DFT results

crystal & space group & functional & theoretical smallest direct gap [eV] \\
\hline
Sc2Ge2S5 & P-3m1 & HSE06 & 1.357 \\